{"compound": "Ag₃S₂Br₂", "space_group": "#12", "method": "r2SCAN meta-GGA", "shortest S–S distance [angstrom]": 2.03, "nearest-neighbour bond length d(Ag–S) [angstrom]": 2.51, "nearest-neighbour bond length d(Ag–Br) [angstrom]": 2.83}
{"compound": "FeGeS", "space_group": "#14", "method": "r2SCAN meta-GGA", "nearest-neighbour bond length d(Fe–S) [angstrom]": 2.21, "nearest-neighbour bond length d(Fe–Ge) [angstrom]": 2.32}
{"compound": "Nb6MoRu", "space_group": "I4/mmm", "method": "r2SCAN meta-GGA", "nearest-neighbour bond length d(Nb–Mo) [angstrom]": 2.78, "nearest-neighbour bond length d(Nb–Ru) [angstrom]": 2.78, "shortest Nb–Nb distance [angstrom]": 2.83}
{"compound": "NaNb₂PS₁₀", "space_group": "#15", "method": "r2SCAN+rVV10", "nearest-neighbour bond length d(P–S) [angstrom]": 2.00, "shortest S–S distance [angstrom]": 2.02, "nearest-neighbour bond length d(Nb–S) [angstrom]": 2.46, "nearest-neighbour bond length d(Na–S) [angstrom]": 2.81}
{"compound": "Ta₄NbW", "space_group": "#123", "method": "r2SCAN meta-GGA", "nearest-neighbour bond length d(Ta–W) [angstrom]": 2.79, "nearest-neighbour bond length d(Ta–Nb) [angstrom]": 2.84}
{"compound": "CsTlCdBr₄", "space_group": "#11", "method": "r2SCAN+rVV10", "nearest-neighbour bond length d(Cd–Br) [angstrom]": 2.56, "nearest-neighbour bond length d(Tl–Br) [angstrom]": 3.26, "nearest-neighbour bond length d(Cs–Br) [angstrom]": 3.51}
{"compound": "KLi3U2Se6", "space_group": "C2/m", "method": "r2SCAN+rVV10", "nearest-neighbour bond length d(Li–Se) [angstrom]": 2.63, "nearest-neighbour bond length d(U–Se) [angstrom]": 2.70, "nearest-neighbour bond length d(K–Se) [angstrom]": 3.19}
{"compound": "CaUNbO6", "space_group": "P-31c", "method": "r2SCAN+U", "nearest-neighbour bond length d(Nb–O) [angstrom]": 2.00, "nearest-neighbour bond length d(U–O) [angstrom]": 2.15, "nearest-neighbour bond length d(Ca–O) [angstrom]": 2.42}